Simulation summary

Q: What does PBEsol+SOC give for Fe4MnSi7 (space group C2/m, #12) (far pair)?
A: The density of states within about 0.4 eV of the Fermi energy is 0.460 states/eV per atom, the total spin magnetic moment of the cell is 7.35 μ_B, the maximum atom-resolved spin moment is 3.045 μ_B and the max. abs. orbital moment on a single atom is 0.017 μ_B.

Q: What does SevenNet-l3i5 (machine-learned potential) give for an Ag-on-Cu substitution (AgCu) in CuPtTe4 (space group P2/m, #10) (1 in 8)?
A: The substitution energy E_sub is 0.15 eV.

Task: estimate the rigid-ion Morse (force field) result for ilmenite-type ZnSnO3 (space group R-3).
Answer: mean atomic volume 11.2 Å³ per atom

Task: estimate the HSE06 result for a neutral Cu-on-Zn antisite (CuZn) (next to 4 Ir and 8 Zn) in CuIr2Zn5 (space group I4/mmm, #139) (32-atom cell, from the pure elements) (remark: doubtful: it includes the strain energy of another functional's geometry).
Answer: formation energy E_f -0.09 eV